{"formula": "SiO2 glass of ordinary density modelled by the bond-switching method", "case": "one Ar atom, at one cell's lowest site, centred 3.12 Å from the nearest atom of the undisturbed glass, closest contact Ar to O 3.16 Å, at rest", "xc": "r2SCAN+rVV10", "remark": "the glass is a bond-switching model", "guest harm. vib. freq. (highest, glass fixed) [cm^-1]": 100, "2nd highest harmonic normal-mode frequency of the gas species with the glass network fixed [cm^-1]": 80, "3rd highest harmonic frequency of the guest (host atoms fixed) [cm^-1]": 40}
{"formula": "amorphous silicon oxycarbide with 9% C and no H (modelled as Si42C10O64)", "case": "one NO molecule, at one cell's bottleneck, in a ring of 9 Si and 9 O atoms, centred 2.42 Å from the nearest atom of the undisturbed glass, closest contact N to O 2.52 Å, at the transition state", "xc": "r2SCAN+rVV10", "remark": "the glass is a bond-switching model; the search can miss sites where the gas takes an electron or reacts", "guest harm. vib. freq. (highest, glass fixed) [cm^-1]": 1980, "2nd highest harmonic normal-mode frequency of the gas species with the glass network fixed [cm^-1]": 210, "3rd highest harmonic frequency of the guest (host atoms fixed) [cm^-1]": 170, "4th highest harmonic vibrational wavenumber of the guest in the rigid glass [cm^-1]": 160, "5th highest harmonic vibrational wavenumber of the guest in the rigid glass [cm^-1]": 120}
{"formula": "vitreous Al3O3N", "case": "one H2 molecule, at one cell's lowest site, centred 2.27 Å from the nearest atom of the undisturbed glass, closest contact H to O 2.07 Å, at rest", "xc": "r2SCAN+rVV10", "remark": "a learned potential made the glass; for the intact gas, which may also react with the glass", "guest harm. vib. freq. (highest, glass fixed) [cm^-1]": 4270, "2nd highest harmonic normal-mode frequency of the gas species with the glass network fixed [cm^-1]": 850, "3rd highest harmonic frequency of the guest (host atoms fixed) [cm^-1]": 660, "4th highest harmonic vibrational wavenumber of the guest in the rigid glass [cm^-1]": 550, "5th highest harmonic vibrational wavenumber of the guest in the rigid glass [cm^-1]": 460, "6th highest harmonic vibrational wavenumber of the guest in the rigid glass [cm^-1]": 310}
{"formula": "Si32P4O74 model of phosphosilicate glass with one phosphorus atom per eight silicon atoms", "case": "one CO molecule, at one cell's lowest site, centred 2.93 Å from the nearest atom of the undisturbed glass, closest contact C to O 2.82 Å, at rest", "xc": "r2SCAN+rVV10", "remark": "the glass is a bond-switching model", "guest harm. vib. freq. (highest, glass fixed) [cm^-1]": 2180, "2nd highest harmonic normal-mode frequency of the gas species with the glass network fixed [cm^-1]": 200, "3rd highest harmonic frequency of the guest (host atoms fixed) [cm^-1]": 150, "4th highest harmonic vibrational wavenumber of the guest in the rigid glass [cm^-1]": 120, "5th highest harmonic vibrational wavenumber of the guest in the rigid glass [cm^-1]": 100, "6th highest harmonic vibrational wavenumber of the guest in the rigid glass [cm^-1]": 60}
{"formula": "amorphous SiOCN network in which 11% of the atoms are hydrogen (simulation cell Si40O40N18C10H14)", "case": "one NH3 molecule, at one cell's bottleneck, in a ring of 10 Si, 3 N and 7 O atoms, centred 2.12 Å from the nearest atom of the undisturbed glass, closest contact H to H 1.96 Å, at the transition state", "xc": "r2SCAN+rVV10", "remark": "the glass is a bond-switching model", "7th highest harmonic vibrational wavenumber of the guest in the rigid glass [cm^-1]": 520, "8th highest harmonic vibrational wavenumber of the guest in the rigid glass [cm^-1]": 370, "9th highest harmonic vibrational wavenumber of the guest in the rigid glass [cm^-1]": 290, "10th highest harmonic vibrational wavenumber of the guest in the rigid glass [cm^-1]": 210, "11th highest harmonic vibrational wavenumber of the guest in the rigid glass [cm^-1]": 200}
{"formula": "a-SiCN:H (39 at.% H, Si36N22C28H54)", "case": "one Ar atom, at one cell's lowest site, centred 2.36 Å from the nearest atom of the undisturbed glass, closest contact Ar to H 2.39 Å, at rest", "xc": "r2SCAN+rVV10", "remark": "the glass is a bond-switching model", "guest harm. vib. freq. (highest, glass fixed) [cm^-1]": 100, "2nd highest harmonic normal-mode frequency of the gas species with the glass network fixed [cm^-1]": 90, "3rd highest harmonic frequency of the guest (host atoms fixed) [cm^-1]": 80}
{"formula": "Si30C10O55H30 supercell representing OSG (SiCOH) with 1 terminal methyl per 3 Si", "case": "one NH3 molecule, at one cell's bottleneck, in a ring of 13 Si and 13 O atoms, centred 1.11 Å from the nearest atom of the undisturbed glass, closest contact H to H 2.08 Å, at the transition state", "xc": "r2SCAN+rVV10", "remark": "the glass is a bond-switching model; a lower path may be missing; the top is approximate, as no saddle converged", "guest harm. vib. freq. (highest, glass fixed) [cm^-1]": 3590, "2nd highest harmonic normal-mode frequency of the gas species with the glass network fixed [cm^-1]": 3580, "3rd highest harmonic frequency of the guest (host atoms fixed) [cm^-1]": 3470, "4th highest harmonic vibrational wavenumber of the guest in the rigid glass [cm^-1]": 1650, "5th highest harmonic vibrational wavenumber of the guest in the rigid glass [cm^-1]": 1640, "6th highest harmonic vibrational wavenumber of the guest in the rigid glass [cm^-1]": 1090}
{"formula": "organosilica glass (SiCOH) with Si:CH3 = 3:2 (model composition Si27C18O45H54)", "case": "one Cl2 molecule, at one cell's bottleneck, centred 1.96 Å from the nearest atom of the undisturbed glass, closest contact Cl to H 2.62 Å, at the transition state", "xc": "r2SCAN+rVV10", "remark": "the glass is a bond-switching model; for the intact gas, which may also react with the glass; a lower path may be missing", "guest harm. vib. freq. (highest, glass fixed) [cm^-1]": 550, "2nd highest harmonic normal-mode frequency of the gas species with the glass network fixed [cm^-1]": 140, "3rd highest harmonic frequency of the guest (host atoms fixed) [cm^-1]": 120, "4th highest harmonic vibrational wavenumber of the guest in the rigid glass [cm^-1]": 100, "5th highest harmonic vibrational wavenumber of the guest in the rigid glass [cm^-1]": 90}
{"formula": "fluorosilicate glass (SiOF) with 7% F (modelled as Si36F8O68)", "case": "one Kr atom, at one cell's bottleneck, in a ring of 11 Si and 11 O atoms, centred 2.11 Å from the nearest atom of the undisturbed glass, closest contact Kr to O 2.88 Å, at the transition state", "xc": "r2SCAN+rVV10", "remark": "the glass is a bond-switching model", "guest harm. vib. freq. (highest, glass fixed) [cm^-1]": 150, "2nd highest harmonic normal-mode frequency of the gas species with the glass network fixed [cm^-1]": 80}
{"formula": "carbon-bridged OSG (SiCOH) with bridging CH2:O = 1:3 (model Si32C16O48H32)", "case": "one Ar atom, at one cell's bottleneck, in a ring of 8 Si, 3 C and 5 O atoms, centred 1.76 Å from the nearest atom of the undisturbed glass, closest contact Ar to H 2.32 Å, at the transition state", "xc": "r2SCAN+rVV10", "remark": "the glass is a bond-switching model", "guest harm. vib. freq. (highest, glass fixed) [cm^-1]": 200, "2nd highest harmonic normal-mode frequency of the gas species with the glass network fixed [cm^-1]": 130}
{"formula": "amorphous TiSi2O6", "case": "one H2 molecule, at one cell's lowest site, centred 3.01 Å from the nearest atom of the undisturbed glass, closest contact H to O 2.72 Å, at rest", "xc": "r2SCAN+rVV10", "remark": "a learned potential made the glass", "guest harm. vib. freq. (highest, glass fixed) [cm^-1]": 4330, "2nd highest harmonic normal-mode frequency of the gas species with the glass network fixed [cm^-1]": 330, "3rd highest harmonic frequency of the guest (host atoms fixed) [cm^-1]": 250, "4th highest harmonic vibrational wavenumber of the guest in the rigid glass [cm^-1]": 180, "5th highest harmonic vibrational wavenumber of the guest in the rigid glass [cm^-1]": 170}
{"formula": "vitreous Si2N2O", "case": "one He atom, at one cell's bottleneck, in a ring of 5 Si, 4 N and 1 O atoms, centred 2.1 Å from the nearest atom of the undisturbed glass, closest contact He to N 2.23 Å, at the transition state", "xc": "r2SCAN+rVV10", "remark": "a learned potential made the glass", "guest harm. vib. freq. (highest, glass fixed) [cm^-1]": 670, "2nd highest harmonic normal-mode frequency of the gas species with the glass network fixed [cm^-1]": 470}